compound & space group & functional & remark & result \\
\hline
HfCo$_{2}$Si$_{2}$ & I4/mmm & DFT-r2SCAN & not checked against measurements & share of the projected density of states at the Fermi level (Si p orbitals) 11 %; share of the projected density of states at the Fermi level (Si d orbitals) 1 % \\
reaction SiH2SiH2* → 2 SiH2* on Mo/Si-terminated tetragonal MoSi2(110) & - & r2SCAN+rVV10//rev-vdW-DF2 & the same calculation in rev-vdW-DF2 missed its lab check & activation barrier from the adsorbed reactant 0.51 eV \\